DFT results

With r2SCAN, we obtain for a C_i-O_i pair in 4H-silicon carbide (4H polytype, charge -2, C1 symmetry, atom: the defect's O, with 1 C and 3 Si as neighbours) a single-atom (Einstein) wavenumber (stiffest axis, with all other atoms held) of 780 cm-1, a single-atom (Einstein) wavenumber (middle axis, with all other atoms held) of 614 cm-1 and a single-atom (Einstein) wavenumber (softest axis, with all other atoms held) of 566 cm-1. Calculations on the point defect Al_Zr in ordered Hf0.5Zr0.5O2 (Pc, monoclinic) (polar orthorhombic phase, Hf and Zr in alternate (001) planes, charge -1, C1 symmetry, atom: the defect's Al, with 6 O as neighbours) with RPBE at r2SCAN's lattice yield a single-atom (Einstein) wavenumber (stiffest axis, with all other atoms held, 96-site cell, one k-point) of 352 cm-1.